First-principles data

Al₆Fe₆Tb in No. 71 by GGA-PBE => volume 14.1 Å³ per atom
NW₂ in No. 166 by r²SCAN => formation energy -0.13 eV per atom; vs lab value: NW2 (Fm-3m): formation enthalpy -17.2 kcal/mol (298 K)
ordered Mg₀.₃₇₅Zn₀.₆₂₅O in No. 156, P3m1 ordering, 25% unlike pairs by GGA-PBEsol => volume 11.8 Å³ per atom
AgBr₂K in No. 164 by GGA-PBEsol => volume 28.1 Å³ per atom